Simulation summary

r²SCAN gives InIrPdY (space group F-43m) an average Y Bader charge of 1.71 e, an average Ir Bader charge of -1.48 e, an average Pd Bader charge of -0.73 e and an average In Bader charge of 0.50 e.

r²SCAN+rVV10 gives Br2ClRbSn (space group I4/mcm) an average Rb Bader charge of 0.89 e, an average Sn Bader charge of 1.24 e, an average Br Bader charge of -0.69 e and an average Cl Bader charge of -0.75 e.

r²SCAN+U+rVV10 predicts that BrCl5MnRb2 (space group I4mm) has an average Rb Bader charge of 0.87 e, an average Mn Bader charge of 1.62 e, an average Br Bader charge of -0.47 e and an average Cl Bader charge of -0.58 e.

r²SCAN predicts that Ca3Ni4In2 (space group C2/m) has an average Ca Bader charge of 1.34 e, an average Ni Bader charge of -0.81 e and an average In Bader charge of -0.39 e.